DFT results

- Ge2Si [Cm], neutral Ge vacancy defect (next to 1 Ge and 3 Si), 30-atom cell: DFT-PBE mean outward shift of the defect site's first shell of neighbours -0.273 Å, largest shift of a host atom 0.391 Å
- Sr4Bi3 [I-43d], neutral Bi vacancy defect, 28-atom cell: DFT-PBE mean outward shift of the defect site's first shell of neighbours 0.217 Å, largest shift of a host atom 0.300 Å
- ordered Sn0.5Ge0.5O2 [Pmn21], neutral Sn vacancy defect, 24-atom cell: DFT-PBEsol mean outward shift of the defect site's first shell of neighbours 0.036 Å, largest shift of a host atom 0.327 Å
- AgPb [Pm-3m], neutral Ag vacancy defect, 32-atom cell: DFT-PBE mean outward shift of the defect site's first shell of neighbours -0.038 Å, largest shift of a host atom 0.038 Å
- ordered ScGa0.5Al0.5S3 [R3], neutral Ga on the Sc site (site 1 of 2), 30-atom cell: DFT-PBEsol mean outward shift of the defect site's first shell of neighbours -0.075 Å, largest shift of a host atom 0.079 Å
- Co3NiSi8 [I4/mmm], neutral Ni on the Co site (site 1 of 2), 24-atom cell: DFT-PBE mean outward shift of the defect site's first shell of neighbours 0.024 Å, largest shift of a host atom 0.026 Å
- LiSbTe2 [R-3m], neutral Sb on the Te site, under -1% of biaxial strain in the (0001) plane (on the ordered crystal's own axes), 28-atom cell: DFT-PBE mean outward shift of the defect site's first shell of neighbours 0.010 Å, largest shift of a host atom 0.147 Å
- MgCo2S4 [Fd-3m], neutral Co vacancy defect, 28-atom cell: DFT-PBEsol mean outward shift of the defect site's first shell of neighbours 0.177 Å, largest shift of a host atom 0.309 Å
- ordered Ga0.5Al0.5N [P3m1], neutral N vacancy defect (next to 3 Al and 1 Ga), 36-atom cell: DFT-PBE mean outward shift of the defect site's first shell of neighbours -0.014 Å, largest shift of a host atom 0.071 Å
- ScBi2AlO6 [R3], neutral Al on the Bi site (site 2 of 2), 30-atom cell: DFT-PBEsol mean outward shift of the defect site's first shell of neighbours -0.291 Å, largest shift of a host atom 0.481 Å
- Cd3Al2SnO8 [Cm], neutral Cd vacancy defect (site 2 of 3), 28-atom cell: DFT-PBEsol mean outward shift of the defect site's first shell of neighbours 0.076 Å, largest shift of a host atom 0.112 Å
- Al2B3N5 [C2], neutral N vacancy defect (site 1 of 3), 30-atom cell: DFT-PBEsol mean outward shift of the defect site's first shell of neighbours 0.048 Å, largest shift of a host atom 0.415 Å
- low cristobalite (SiO2), neutral O vacancy defect, 24-atom cell: DFT-PBE mean outward shift of the defect site's first shell of neighbours -0.298 Å, largest shift of a host atom 0.785 Å
- PtTe2 [P-3m1], neutral Te vacancy, 27-atom cell: DFT-PBEsol mean outward shift of the defect site's first shell of neighbours 0.119 Å, largest shift of a host atom 0.187 Å
- A15 Nb3Ge [Pm-3n], neutral Nb vacancy, 32-atom cell: DFT-PBE mean outward shift of the defect site's first shell of neighbours 0.004 Å, largest shift of a host atom 0.198 Å
- ordered In0.2Ga0.6Al0.2Sb [Imm2], neutral Al on the Sb site (site 5 of 5), 30-atom cell: DFT-PBE mean outward shift of the defect site's first shell of neighbours -0.138 Å, largest shift of a host atom 0.164 Å